Calculated properties

According to LAK on r2SCAN geometries, an O atom (bonded to 1 In, 1 Ga and 1 Zn; to 1 In, 2 Ga and 1 Zn without the defect; 3.53 Å from the defect) at an O vacancy holding one H (charge -1; as H on metal; the missing O was bonded to 1 Ga and 2 Zn; nearest metals Ga at 1.6 Å, Zn at 2.4 Å, Zn at 2.8 Å, Zn at 3.3 Å and Ga at 3.3 Å) in amorphous InGaZnO4 of low density (5.53 g/cm³) (remark: such values missed their lab check; a learned potential made the glass; metals trap two of the electrons, and in HSE06 such forms are almost never as stable as charge +1) has a NQCC C_Q for ¹⁷O of 4.60 MHz.